Computed values

[DFT-r2SCAN] cesium nickel palladium sulfide (Cs₂NiPd₂₉S₄) (#1): formation energy from the elements = -0.16 eV/atom
[DFT-r2SCAN] W-Ru-Os compound WRu₂Os (#63): formation energy from the elements = -0.05 eV/atom
[DFT-r2SCAN] zirconium nickel tin (#62): formation energy from the elements = -0.55 eV/atom
[DFT-r2SCAN] Mn₄GeS₈ (#22): formation energy from the elements = -0.73 eV/atom
[DFT-r2SCAN] BaZrRuGeO (P4/nmm): formation energy from the elements = -1.50 eV/atom
[DFT-r2SCAN] lithium magnesium aluminum phosphide (LiMgAlP₂) (#33): formation energy from the elements = -0.74 eV/atom
[r2SCAN+rVV10] HgF₂·H₂O (#14): formation energy from the elements = -1.34 eV/atom
[DFT-r2SCAN] copper aluminum zirconium sulfide (CuAlZrS₄) (#91): formation energy from the elements = -1.28 eV/atom
[DFT-r2SCAN] lead zirconium tin oxide (PbZr₂₃Sn₈O₆₄) (#111): formation energy from the elements = -3.14 eV/atom
[DFT-r2SCAN] scandium arsenide (Sc₅As₂) (#63): formation energy from the elements = -0.91 eV/atom
[r2SCAN+rVV10] indium vanadium fluoride (InVF₃) (#221): formation energy from the elements = -2.56 eV/atom
[DFT-HSE06] magnesium molybdenum oxide (Mg₃MoO₆) (#146): formation energy from the elements = -2.45 eV/atom